1. MgRh3Ir2 intermetallic (space group No. 12): r²SCAN main component V_zz of the EFG tensor at Ir -3.96 ×10²¹ V/m², EFG asymmetry parameter η at the Ir site 0.83
2. NiAuSb2 (nickel gold antimonide) (space group No. 164): r²SCAN main component V_zz of the EFG tensor at Au -16.0 ×10²¹ V/m², EFG asymmetry parameter η at the Au site 0.00
3. Eu3Ir4Ge4 (space group I-43m): r²SCAN main component V_zz of the EFG tensor at Ir -3.56 ×10²¹ V/m², EFG asymmetry parameter η at the Ir site 0.08
4. AuAsO4 (space group C2/c): r²SCAN main component V_zz of the EFG tensor at Au -4.58 ×10²¹ V/m², EFG asymmetry parameter η at the Au site 0.92, magnitude of C_Q(Au) 60.6 MHz, highest ν_NQR(Au) 34.3 MHz